Simulation summary

With r2SCAN+U, we obtain for YMn2O5 (Pbam) a MFP above which phonons contribute half of κ_L at room temperature from the Boltzmann transport equation with r²SCAN+U of 67.2 nm and a four-phonon contribution to the total scattering rate of heat-carrying phonons at room temperature (BTE, r2SCAN+U) of 3.0 %.
With r2SCAN+U, we obtain for Ca2MnO6H6 (P21/c, #14) a ΔH_f of -1.86 eV per atom.